* SnGeO4, sheet, -1.6% uniaxial strain along a shortest lattice vector: DFT-PBEsol cell parameter a 2.983 angstrom, cell length b 5.283 angstrom, average distance from each atom to its closest neighbor 1.962 angstrom, thickness between the outermost atoms 2.018 angstrom, smallest first-neighbour distance of tin 2.056 angstrom, longest Sn–neighbour distance in the first coordination sphere 2.097 angstrom
* Nb2AgLiO6 (No. 146), +1.2% biaxial strain in the (0001) plane: DFT-PBE cell parameter a 5.415 angstrom, c 15.23 angstrom, mass density 5.109 g/cm³, average distance from each atom to its closest neighbor 1.986 angstrom, smallest first-neighbour distance of oxygen 1.904 angstrom, longest O–neighbour distance in the first coordination sphere 1.912 angstrom
* GaInAg2Te4 (No. 40): DFT-PBE cell parameter a 9.145 angstrom, cell length b 9.117 angstrom, c 12.91 angstrom, mass density 5.617 g/cm³, average distance from each atom to its closest neighbor 2.728 angstrom, smallest first-neighbour distance of tellurium 2.689 angstrom
* NiBa2Ge3 (No. 70): DFT-PBE cell parameter a 8.577 angstrom, cell length b 14.83 angstrom, c 20.09 angstrom
* In2Sc3N5 (No. 166), +1.6% biaxial strain in the (0001) plane: DFT-PBEsol cell parameter a 3.273 angstrom, c 38.85 angstrom, mass density 6.004 g/cm³, average distance from each atom to its closest neighbor 2.280 angstrom, smallest first-neighbour distance of indium 2.323 angstrom, longest In–neighbour distance in the first coordination sphere 2.325 angstrom
* In2AuPd2Ag (No. 156), -0.8% biaxial strain in the (11-20) plane: DFT-PBEsol cell parameter a 4.548 angstrom, c 5.625 angstrom, mass density 12.21 g/cm³, average distance from each atom to its closest neighbor 2.751 angstrom, smallest first-neighbour distance of silver 2.737 angstrom, longest Ag–neighbour distance in the first coordination sphere 3.359 angstrom
* Sn3SSe2 (Cmmm): DFT-PBEsol cell parameter a 5.888 angstrom, cell length b 17.68 angstrom, c 5.890 angstrom, mass density 5.915 g/cm³, average distance from each atom to its closest neighbor 2.919 angstrom, smallest first-neighbour distance of selenium 2.938 angstrom
* Zr2CSn MAX phase (P63/mmc), +1.5% biaxial strain in the (0001) plane: DFT (r2SCAN) cell parameter a 3.430 angstrom, c 14.49 angstrom, mass density 7.043 g/cm³, average distance from each atom to its closest neighbor 2.525 angstrom, smallest first-neighbour distance of zirconium 2.332 angstrom, longest Zr–neighbour distance in the first coordination sphere 2.332 angstrom; vs lab value: unstrained Zr2CSn (211 MAX phase, P63/mmc): a = 3.358, c = 14.57 Å, density = 7.16 g/cm³ (theoretical density from lattice parameters)
* MoTiN2 (No. 187), +1% uniaxial strain along [0001]: DFT-PBE cell parameter a 2.874 angstrom, c 11.16 angstrom, mass density 7.145 g/cm³, average distance from each atom to its closest neighbor 2.159 angstrom, smallest first-neighbour distance of nitrogen 2.135 angstrom, longest N–neighbour distance in the first coordination sphere 2.200 angstrom
* hcp Re (P63/mmc), +2% biaxial strain in the (11-20) plane: DFT-PBE cell parameter a 2.806 angstrom, c 4.571 angstrom, mass density 20.19 g/cm³, average distance from each atom to its closest neighbor 2.733 angstrom, smallest first-neighbour distance of rhenium 2.733 angstrom, longest Re–neighbour distance in the first coordination sphere 2.806 angstrom; vs lab value: unstrained Re (P63/mmc): a = 2.76, c = 4.458 Å (293 K), density = 21.1 g/cm³ (at STP)
* Au2Bi (Fd-3m): DFT-PBEsol cell parameter a 7.942 angstrom, mass density 15.99 g/cm³, average distance from each atom to its closest neighbor 2.970 angstrom; vs lab value: a = 7.96 Å (C15 (Cu2Mg type), diffraction), density = 15.5 g/cm³ (maldonite)
* Mo4S7Se (No. 8), -0.8% biaxial strain in the (100) plane: r2SCAN+D3(BJ) cell parameter a 25.52 angstrom, cell length b 3.160 angstrom, c 5.470 angstrom, mass density 5.296 g/cm³, average distance from each atom to its closest neighbor 2.404 angstrom, smallest first-neighbour distance of selenium 2.512 angstrom
* Fe3ErBC2 (No. 194): DFT-PBE cell parameter a 3.317 angstrom, c 16.10 angstrom
* Mo2STe3 (No. 164), -0.75% biaxial strain in the (0001) plane: rev-vdW-DF2 cell parameter a 3.413 angstrom, c 27.40 angstrom, mass density 7.289 g/cm³, average distance from each atom to its closest neighbor 2.628 angstrom, smallest first-neighbour distance of molybdenum 2.453 angstrom, longest Mo–neighbour distance in the first coordination sphere 2.726 angstrom
* AlScGa4In2Se12 (No. 1), -0.75% biaxial strain in the (010) plane: DFT-PBEsol cell parameter a 7.728 angstrom, cell length b 8.547 angstrom, c 8.428 angstrom, mass density 5.414 g/cm³, average distance from each atom to its closest neighbor 2.496 angstrom, smallest first-neighbour distance of gallium 2.419 angstrom
* zinc blende copper monobromide: DFT-PBEsol cell parameter a 5.589 angstrom, mass density 5.458 g/cm³, average distance from each atom to its closest neighbor 2.420 angstrom, smallest first-neighbour distance of copper 2.420 angstrom, longest Cu–neighbour distance in the first coordination sphere 2.420 angstrom; vs lab value: a = 5.68 Å (cubic), density = 5.132 g/cm³ (γ, 289 K, pycnometry)